Formula, Space group, Method, Result, experiment
La3AcSi4O13, P-1, DFT-r2SCAN, density 5.44 g/cm3; decomposition energy (negative if stable) 58 meV per atom; cohesive energy 6.75 eV per atom, -
ThMo6Se8, R-3, DFT-r2SCAN, density 7.66 g/cm3; decomposition energy (negative if stable) -2 meV per atom; cohesive energy 4.85 eV per atom, -
orthorhombic Os1 Sc1 W1, Imma, DFT-r2SCAN, density 13.32 g/cm3; decomposition energy (negative if stable) 40 meV per atom; cohesive energy 6.97 eV per atom; density of states at the Fermi level 0.74 per eV per atom, -
Nb2O5, Pba2, DFT-r2SCAN, density 5.10 g/cm3; decomposition energy (negative if stable) 37 meV per atom; cohesive energy 6.70 eV per atom, "Nb2O5 (phase not stated): density = 4.55 g/cm³, cohesive energy = 6.79 eV per atom"
orthorhombic Ga8 Pd3 Tb3, Immm, DFT-r2SCAN, density 8.91 g/cm3; decomposition energy (negative if stable) 0 meV per atom; density of states at the Fermi level 0.38 per eV per atom, -
monoclinic Ba1 N4 Sc1 Th1 Zr1, P2/m, DFT-r2SCAN, density 7.67 g/cm3; decomposition energy (negative if stable) 257 meV per atom; cohesive energy 6.12 eV per atom; density of states at the Fermi level 0.19 per eV per atom, -
LiMgZn2GaO5, C2, DFT-r2SCAN, density 4.54 g/cm3; decomposition energy (negative if stable) 37 meV per atom; cohesive energy 4.41 eV per atom, -
trigonal Bi2 Gd4 O9, P3̄m1, DFT-r2SCAN, density 9.04 g/cm3; cohesive energy 5.93 eV per atom, -
ZnWN2, P63mc, DFT-r2SCAN, density 10.96 g/cm3; decomposition energy (negative if stable) 26 meV per atom; cohesive energy 5.18 eV per atom, -
Rb2CdO2, Pbcn, DFT-r2SCAN, density 4.94 g/cm3; decomposition energy (negative if stable) -23 meV per atom; cohesive energy 2.90 eV per atom, -
monoclinic Gd1 La3 O24 W6, C2, DFT-r2SCAN, density 6.81 g/cm3; decomposition energy (negative if stable) 31 meV per atom; cohesive energy 6.70 eV per atom, -
trigonal Pt2 S3 Tl1, P3̄m1, r²SCAN+rVV10, density 8.98 g/cm3; decomposition energy (negative if stable) -34 meV per atom; cohesive energy 4.50 eV per atom, -
VNi5, P2/m, DFT-r2SCAN, density 8.81 g/cm3; decomposition energy (negative if stable) 103 meV per atom; cohesive energy 4.70 eV per atom; density of states at the Fermi level 1.29 per eV per atom, -
monoclinic Hf1 Lu2 S5, C2/m, r²SCAN+D4, density 5.95 g/cm3; decomposition energy (negative if stable) 31 meV per atom, -
cubic Co2 Mn1 Zn1, Fm3̄m, DFT-r2SCAN, density 8.43 g/cm3; cohesive energy 3.53 eV per atom; density of states at the Fermi level 0.49 per eV per atom, -
rhombohedral Se1 Te1 Tl1 Y1, R3m, r²SCAN+rVV10, density 6.62 g/cm3; decomposition energy (negative if stable) 11 meV per atom; cohesive energy 4.38 eV per atom, -
triclinic Cs18 O17 Ti4, P1̄, MS2, density 4.71 g/cm3, -
Hf2Ru5Ga2, P-3m1, DFT-r2SCAN, density 12.27 g/cm3; decomposition energy (negative if stable) 76 meV per atom; cohesive energy 6.05 eV per atom; density of states at the Fermi level 0.45 per eV per atom, -
orthorhombic Ca2 Cu2 Mg1, Immm, DFT-r2SCAN, density 3.36 g/cm3; cohesive energy 2.83 eV per atom; density of states at the Fermi level 0.594 per eV per atom, -
monoclinic Ag3 Ta1 Te4, Pm, DFT-r2SCAN, density 7.23 g/cm3; decomposition energy (negative if stable) 239 meV per atom; cohesive energy 3.23 eV per atom; density of states at the Fermi level 0.18 per eV per atom, -
orthorhombic Si2 Zn1 Zr2, Pmmn, DFT-r2SCAN, density 5.76 g/cm3; decomposition energy (negative if stable) 155 meV per atom; cohesive energy 5.07 eV per atom; density of states at the Fermi level 0.57 per eV per atom, -
Gd2Zr2O7, Cc, DFT-r2SCAN, density 6.91 g/cm3; decomposition energy (negative if stable) 5 meV per atom; cohesive energy 7.33 eV per atom, -
tetragonal Be2 Ge1 Te4, I4̄, r²SCAN+rVV10, density 5.39 g/cm3; decomposition energy (negative if stable) 38 meV per atom; cohesive energy 3.37 eV per atom, -
NaLi11Cu6Sn6, P3m1, r²SCAN+rVV10, density 5.32 g/cm3; cohesive energy 2.99 eV per atom; density of states at the Fermi level 0.267 per eV per atom, -